Simulation summary

[RPBE//r²SCAN+rVV10] hydroxylated monoclinic ZrO2(001) surface with a bridging OH density of 7.5 nm⁻², reaction O-H* + O-Hf(C5H5)(NMe2)2* → (O)2Hf(C5H5)(NMe2)* + HNMe2 (later ligand exchange; following O-H* + HfCp(NMe2)3 → O-Hf(C5H5)(NMe2)2* + HNMe2; the grafted Hf is bonded to two O and one OH of the surface), lateral cell area of 1.07 nm² (remark: r2SCAN+rVV10 missed its lab check on barriers; the path ends above the lowest product, and the step's own rise may be far lower): ΔE‡_overall, largest rise from any state to a subsequent one, desorption step included = 0.45 eV